First-principles data

An N atom (in C6H18N3Ti; bonded to 2 H and Ti) of the adsorbed product of the step N-Ti(NEtMe)3* + NH3 → N-Ti(NH2)(NEtMe)2* + HNEtMe (earlier: Ti(NEtMe)4 binds at N-H and loses NEtMe as HNEtMe) on TiN(111), with a full layer of NH in the places of the next N (coverage 1.08 per nm²) was studied in r2SCAN on r2SCAN+rVV10 geometries (remark: an idealized termination; the product may have lower forms; the hole is probably overscreened in this small cell), where its N Bader charge (core-hole state, incl. hole charge) equals -1.25 e and its Bader electron gain ΔN of the adsorbate in response to core ionization (overestimates the transferred charge) equals 0.55.
Hf(CH3OH)(MeCp)2(NH2) adsorbed on Hf/N-terminated HfN(100) was studied in rev-vdW-DF2 (remark: some starts fell apart, so it may be short-lived), where its minimum adsorbate–surface Hf–N distance equals 2.27 angstrom, its shortest Hf_ads–Hf_surf distance equals 3.23 angstrom, its minimum adsorbate–surface C–Hf distance equals 2.58 angstrom, its minimum adsorbate–surface H–Hf distance equals 2.31 angstrom, its minimum adsorbate–surface O–Hf distance equals 2.41 angstrom and its minimum adsorbate–surface N–Hf distance equals 2.25 angstrom.
Within LAK on r2SCAN geometries, an O atom (bonded to 4 In; 2.70 Å from the defect) at interstitial H (charge +1; as a hydroxyl; nearest metals In at 2.5 Å, In at 2.7 Å, In at 2.9 Å, In at 3.0 Å and In at 3.1 Å) in amorphous In-Ga oxide (In:Ga = 3:1) (remark: such values missed their lab check; a learned potential made the glass) is found to have an oxygen-17 quadrupolar coupling C_Q of 0.96 MHz.
Pt on the Hf site (Pt_Hf) in HfZrO₄ (HZO) (P1̄, triclinic) (ordered alloy) was studied in r2SCAN with HSE06 band edges (remark: spin-orbit coupling matters here, and is left out; less sure for a partly filled d or f shell; the carriers may be the host's own; a charge may not be stable; the host's gap may be too narrow), where its transition level ε(+2/+1) measured from the VBM equals 0.33 eV and its transition level ε(+2/+1) measured down from the CBM equals 5.05 eV.
Decohesion at a (111) layer of tin atoms substituting for copper in cubic Cu (copper) (Fm3̄m, cubic) (9.04 Sn atoms/nm² (1 per 2 primitive surface cells), charge-neutral supercell, cleaved between atomic layers 2.06 Å apart) was studied in r²SCAN (remark: not checked against measurements; the guests by themselves already part the crystal), where its Griffith work of fracture after relaxation (both fracture surfaces together) equals 1.292 J/m².
The etch reaction MnCl2(s) + SMe2(g) → MnCl2(SMe2)(g) of crystalline MnCl₂ (R-3m) was studied in RPBE//r2SCAN+rVV10 (remark: only r2SCAN+rVV10 has a lab check's verdict), where its overall reaction energy per removed atom equals 0.26 eV.
An In atom (bonded to 4 O and 1 H; to 5 O without the defect; 1.99 Å from the defect) at an O vacancy with one H 2.6 Å away (charge -1; as H on metal; the missing O was bonded to 3 In; the metals nearest to the vacant site are In at 1.9 Å, In at 2.2 Å, In at 2.3 Å, In at 2.9 Å and Zn at 3.2 Å) in amorphous In-Ga-Zn oxide (In:Ga:Zn = 10:1:1) was studied in LAK on r2SCAN geometries (remark: such values missed their lab check, which had only other elements; a learned potential made the glass; it may ionize in a larger cell; metals trap two of the electrons, and in HSE06 such forms are almost never as stable as charge +1), where its quadrupole coupling constant C_Q of ¹¹⁵In equals 117 MHz.
A Cl atom (bonded to Ta, and to Mg of the surface; one of 4 alike) of intact adsorbed TaCl5 on bare, unpassivated (100) MgO (surface coverage 0.71 nm⁻²) was studied in HSE06 ΔSCF on r2SCAN+rVV10 geometries (remark: not checked against measurements; a bond of the surface opens), where its core-level Cl 2p3/2 binding-energy shift relative to Cl bonded to Ta in gaseous TaCl₅, a mean over 5 such atoms equals -2.40 eV.
Within HISS, Si dangling bond back-bonded to two Si and one O near the HfO₂/Si(001) interface (0.4 Å into the Si from interface 1, the upper (001) face of Si against HfO2, total charge 0, reaction: Si-H + H′2 → Si-H′ + HH′) (remark: one path at one site in one model; the same calculation in HSE06 missed its lab check) is found to have an initial-state energy relative to the isolated neutral passivated site and gas-phase H₂ of 0.22 eV and a transition state (TS) energy with the non-interacting neutral passivated defect and H₂ gas molecule as the reference of 2.46 eV.
Within GGA-PBEsol, Nᵢ migration in rutile stannic oxide (P4₂/mnm, tetragonal) (path: the lowest for long-range travel along one line, charge +3) (remark: not checked against measurements) is found to have a migration energy of 0.59 eV, a migration volume (positive if pressure raises the barrier) of -2.9 Å3, a biaxial strain sensitivity of the activation energy for migration, (001) plane, tension positive of 38 meV/%, a smallest signed change in migration barrier per unit tensile strain over all orientations, uniaxial stress along [100] of -17 meV/% and a maximum strain derivative of the migration barrier over orientations, uniaxial stress along [100] (tensile strain positive) of 32 meV/%.
Within PBEsol at r2SCAN's lattice, a complex of a C vacancy and a H interstitial (Va_C–Hᵢ) in diamond (carbon) (charge -2, Cs symmetry, local vibrational mode: the highest of 2, mainly a stretch of C-H) (remark: may depend on the cell's size and k-points; rough, as the stretch pulls hard on its neighbours) is found to have a harmonic wavenumber ν̃ of 2552 1/cm.
Within r²SCAN, an O atom (bonded to 4 In; 3.49 Å from the defect) at an O vacancy with one H 2.3 Å away (charge -1; as H on metal; the missing O was bonded to 1 In and 2 Zn; the metals nearest to the vacant site are Zn at 1.5 Å, Zn at 1.6 Å, In at 1.8 Å, In at 3.0 Å and In at 3.7 Å) in indium zinc oxide (amorphous, 5 In per 1 Zn) (remark: such values missed their lab check; a learned potential made the glass; it may ionize in a larger cell; metals trap two of the electrons, and in HSE06 such forms are almost never as stable as charge +1) is found to have an oxygen-17 quadrupolar coupling C_Q of 3.15 MHz and a quadrupolar asymmetry parameter ηQ of 0.60.
A complex of C on the N site and Ca on the Al site (C_N–Ca_Al) in AlN (aluminum nitride) (charge -1, spin 1/2, about C3v symmetry, nucleus: Al with 3 N at 1.89 to 1.90 Å and 1 C at 1.92 Å, 1.92 Å from the atom with the most spin, mean of 3 alike) was studied in PBEsol on HSE06 geometries, where its ²⁷Al nuclear quadrupole coupling constant (NQCC) equals -5.90 MHz and its integrated spin magnetization in the atom's Voronoi volume equals 0.009 electrons.
Within ωB97M-V/SMD//B3LYP-D4, the aqueous cleavage of the Zr-O bond of Zr(OH)3-OZr(OH)3 (a cluster model of ZrO2) by acid hydrolysis with H3O⁺ (1 further explicit water, etchant at 1 mol/L, hydrolysis) (remark: this method missed its lab check; includes the metal's uptake of water; the metal may hold too few waters; with so few waters the separated reactants lie too high, so the etchant seems too reactive; forms with a further bridge, which can be much lower, were left out) is found to have a free energy barrier to Zr–O bond breaking measured from the isolated reactants at 25 °C of -24.2 kJ mol⁻¹ and a ΔG of the product complex vs. separated reactants (25 °C) of -25.4 kJ mol⁻¹.
Within r²SCAN, an O atom (bonded to 2 Ga and 1 Zn; 3.95 Å from the defect) at interstitial H (charge +1; as a hydroxyl; nearest metals Zn at 2.3 Å, Ga at 2.3 Å, Zn at 2.8 Å, Ga at 2.9 Å and Ga at 3.0 Å) in amorphous InGaZnO_x (In/Ga/Zn molar ratio 1/3/2) (remark: such values missed their lab check; a learned potential made the glass; includes a lasting rearrangement of the glass) is found to have an oxygen-17 quadrupolar coupling C_Q of -3.52 MHz and a quadrupolar asymmetry parameter ηQ of 0.74.
Within PBEsol on r2SCAN geometries, interstitial Zn in amorphous Cu₅₀Ta₅₀ (relaxed from the largest voids, site-averaged) (remark: the same calculation in r2SCAN missed its lab check; a learned potential made the glass; single hops understate the barrier to diffusion) is found to have a min Em (single hop) of 0.86 eV.